Computed values

* ZrBi [P4/nmm], (001) surface, 18.8 Å film: r2SCAN average nearest-neighbour interatomic distance 3.023 Å, film thickness t from the outermost nuclear positions 17.04 Å, minimum atomic pair distance r_min 3.010 Å
* LaPSe [Pnma], (110) surface, 10.3 Å film: r2SCAN average nearest-neighbour interatomic distance 2.669 Å, film thickness t from the outermost nuclear positions 10.54 Å, minimum atomic pair distance r_min 2.192 Å
* BaIrIn2 [R3m], (11-20) surface, 7.0 Å film: r2SCAN average nearest-neighbour interatomic distance 2.791 Å, film thickness t from the outermost nuclear positions 5.814 Å, minimum atomic pair distance r_min 2.638 Å
* Ca5PdAu4, (110) film, about 8 Å thick, with Cu for the outermost Au: PBEsol average nearest-neighbour interatomic distance 2.943 Å, distance between the outermost atomic planes 4.999 Å, distance from a substituted site to the nearest host atom in the film 2.843 Å
* Y₂ZnAl [Fm-3m], (110) face, 10.0 Å film: r2SCAN average nearest-neighbour interatomic distance 3.066 Å, film thickness t from the outermost nuclear positions 7.734 Å, minimum atomic pair distance r_min 3.035 Å
* Fe3Ir8, (100) film, about 8 Å thick ({510} on the underlying cubic axes), with Co for the outermost Ir: PBEsol average nearest-neighbour interatomic distance 2.519 Å, distance between the outermost atomic planes 7.167 Å, distance from a substituted site to the nearest host atom in the film 2.438 Å
* GdCo₂B₂, film, in (101) orientation,, about 10 Å thick, with Pt for the outermost Co: PBEsol average nearest-neighbour interatomic distance 2.149 Å, distance between the outermost atomic planes 8.765 Å, distance from a substituted site to the nearest host atom in the film 2.010 Å
* RhSbS [P2₁3], (001) face, 12.0 Å film: HSE06 average nearest-neighbour interatomic distance 2.403 Å, film thickness t from the outermost nuclear positions 10.51 Å, minimum atomic pair distance r_min 2.252 Å
* CaNbRh₂, film, in (110) orientation,, about 9 Å thick (on the ordered crystal's own axes), with Sr for the outermost Ca: PBEsol average nearest-neighbour interatomic distance 2.699 Å, distance between the outermost atomic planes 8.141 Å, distance from a substituted site to the nearest host atom in the film 3.259 Å
* Mg4ZnSe5 [R3m], (11-20) surface, 8.3 Å film: HSE06 average nearest-neighbour interatomic distance 2.485 Å, film thickness t from the outermost nuclear positions 6.632 Å, minimum atomic pair distance r_min 2.387 Å
* Hf2FeCu [Fm-3m], (110) surface, 8.9 Å film: r2SCAN average nearest-neighbour interatomic distance 2.637 Å, film thickness t from the outermost nuclear positions 6.781 Å, minimum atomic pair distance r_min 2.571 Å
* ThOI₂ [R3m], two-dimensional crystal, 4 layers: r2SCAN+D3(BJ) average nearest-neighbour interatomic distance 2.826 Å, distance between the outermost atomic planes 29.33 Å, average spacing between neighboring layers 8.195 Å
* Ca₃Pd₂Sn₃ [C2/m], (010) face, 11.5 Å film: PBEsol average nearest-neighbour interatomic distance 2.804 Å, film thickness t from the outermost nuclear positions 9.479 Å, minimum atomic pair distance r_min 2.608 Å
* In₂NAs [Pmc2₁], (110) face, 10.1 Å film: r2SCAN average nearest-neighbour interatomic distance 2.239 Å, film thickness t from the outermost nuclear positions 8.957 Å, minimum atomic pair distance r_min 2.036 Å
* YNi4Sb2 [P42/mnm], (100) surface, 7.4 Å film: r2SCAN average nearest-neighbour interatomic distance 2.426 Å, film thickness t from the outermost nuclear positions 7.542 Å, minimum atomic pair distance r_min 2.326 Å
* Rh₃Cu₇ [C2/m], (110) face, 14.1 Å film: r2SCAN average nearest-neighbour interatomic distance 2.525 Å, film thickness t from the outermost nuclear positions 13.14 Å, minimum atomic pair distance r_min 2.473 Å
* LuBiO3 [Pnma], (100) surface, 6.1 Å film: HSE06 average nearest-neighbour interatomic distance 2.122 Å, film thickness t from the outermost nuclear positions 4.898 Å, minimum atomic pair distance r_min 2.080 Å
* hcp hafnium, (0001) face, 10.0 Å film: r2SCAN average nearest-neighbour interatomic distance 2.983 Å, film thickness t from the outermost nuclear positions 7.355 Å, minimum atomic pair distance r_min 2.983 Å
* zirconium titanate [P-42₁m], (100) face, 4.7 Å film: PBEsol average nearest-neighbour interatomic distance 1.857 Å, film thickness t from the outermost nuclear positions 4.263 Å, minimum atomic pair distance r_min 1.806 Å
* YZr₃C₂S₂ [P3m1], (11-20) face, 6.9 Å film: r2SCAN average nearest-neighbour interatomic distance 2.318 Å, film thickness t from the outermost nuclear positions 5.707 Å, minimum atomic pair distance r_min 2.152 Å
* MgLaNO [Pca2₁], (100) face, 11.4 Å film: HSE06 average nearest-neighbour interatomic distance 2.083 Å, film thickness t from the outermost nuclear positions 9.867 Å, minimum atomic pair distance r_min 1.895 Å
* Pt2Pd7 [P-31m], (11-20) surface, 9.5 Å film: r2SCAN average nearest-neighbour interatomic distance 2.688 Å, film thickness t from the outermost nuclear positions 8.545 Å, minimum atomic pair distance r_min 2.678 Å
* LiScSi₂O₆ clinopyroxene [C2/c], (001) face, 10.1 Å film: HSE06 average nearest-neighbour interatomic distance 1.668 Å, film thickness t from the outermost nuclear positions 9.404 Å, minimum atomic pair distance r_min 1.560 Å
* Mg3ZnAl [C2/m], (110) surface, 16.7 Å film: r2SCAN average nearest-neighbour interatomic distance 2.778 Å, film thickness t from the outermost nuclear positions 16.11 Å, minimum atomic pair distance r_min 2.575 Å